With RPBE ΔSCF on r²SCAN+rVV10 geometries, we obtain for a surface Mo atom (bonded to 10 Mo, and to Cl of the adsorbate; level with the adsorbate-free surface's top heavy atom; one of 3 alike) beside reacted SiMe3Cl (split into C3H9Si (on Mo) and Cl (on Mo)) on bare Mo(110) (coverage 0.89 per nm²) (remark: its lab check passed, but had no case like this; other products may be lower) a core-level Mo 3d5/2 binding energy (from the Fermi level, calibrated to one measured line) of 227.72 eV and a core-level Mo 3d5/2 binding-energy shift (relative to the substrate's own line) of -0.18 eV.